r2SCAN+rVV10 gives the band of the bend of OH bonded to Si (mixed with the Si-O stretch of OH bonded to Si; motion of the slab's own bonds; 3 modes per cell) at the reacting site before the step O-HfBr3* + H2O → O-HfBr2(OH)* + HBr (earlier: HfBr4 binds at O-H and loses Br as HBr) on α-cristobalite SiO2(101) with 4.9 single silanols per nm² (1.6 nm² cell) (remark: such values missed their lab check in r2SCAN+rVV10; less sure, as it couples to atoms that were held) an ω_harm (intensity-weighted mean) of 877 cm^-1 and a harmonic band position after H → D exchange of 700 cm^-1.